MACE-MPA-0 (machine-learned potential) predicts that CoNiV₁₀ [C2/m] (remark: doubtful: the cell and its end members may not have kept one structure) has a formation energy referenced to the Cmmm phases of V₅Co and V₅Ni of 1.964 meV/atom.